First-principles data

Crystal	Space group	System	Method	Remark	Result
the aqueous equilibrium [Ru(NH3)4(H2O)2]³⁺ ⇌ [Ru(NH3)4(OH)(H2O)]²⁺ + H⁺	-	-	ωB97M-V/SMD//B3LYP-D4 with 12 explicit outer waters	this method missed its lab check; the method's mean absolute error on like measurements is 1.6 log units	negative base-10 logarithm of the acid dissociation constant at 25 °C 3.1; standard reaction Gibbs energy at 25 °C 17.7 kJ/mol
amorphous Ga₂O₃ (a-Ga₂O₃)	-	Ga atom (bonded to 5 O; to 6 O without the defect; 2.24 Å from the defect) at an O vacancy holding two H (charge 0; as two H on metals; the missing O was bonded to 4 Ga; nearest metals Ga at 1.8 Å, Ga at 2.1 Å, Ga at 2.2 Å, Ga at 2.3 Å and Ga at 3.2 Å)	r2SCAN meta-GGA	not checked against measurements; a learned potential made the glass; with the core hole its sign may differ	initial-state Ga 1s core-level binding energy shift relative to the Ga average in the defect-free film -0.09 eV; initial-state Ga 1s core-level binding energy shift relative to the same atom in the defect-free structure 0.42 eV
initially bare a-InGaZnO₄ with 7.7 HCl adsorbed per nm²	-	1.16 nm² supercell	r2SCAN+rVV10	a rebuilt layer, which a real surface needn't reach; one patch of a glass that a learned potential made	N_broken (back bonds, per cell) 16
gallium monoarsenide	F-43m	under equibiaxial tensile strain in the (111) plane, relaxed along the normal	r2SCAN meta-GGA	-	separation of the gallium–arsenic neighbours most extended by the load when biaxially strained by 10% 2.641 Å; separation of the gallium–arsenic neighbours most extended by the load when biaxially strained by 12% 2.681 Å; separation of the gallium–arsenic neighbours most extended by the load when biaxially strained by 14% 2.721 Å; separation of the gallium–arsenic neighbours most extended by the load when biaxially strained by 16% 2.762 Å; separation of the gallium–arsenic neighbours most extended by the load when biaxially strained by 18% 2.804 Å; separation of the gallium–arsenic neighbours most extended by the load when biaxially strained by 20% 2.847 Å